Calculated properties

At the GGA-PBEsol level, Cr₄Ga (space group #87) (remark: without LO-TO splitting) shows a highest zone-center phonon of 344 cm-1.

According to rev-vdW-DF2, Ba2BiTaO6 (space group C2/m) (-1% uniaxial strain along [100]) has a volume of 16.1 Å³/atom.

According to GGA-PBEsol, GaAlPAs (space group #156) (remark: without LO-TO splitting) has a highest zone-center phonon of 419 cm-1.

According to GGA-PBEsol, InGeP (space group #8) has a mean distance from the P site to its first shell of neighbours of 2.768 Å.